Simulation summary

Q: What does r²SCAN-L give for Y₄SiSeS₂ (space group P2/m)?
A: The D(E) averaged from about 0.4 eV below to about 0.4 eV above E_F is 0.335 states/eV per atom.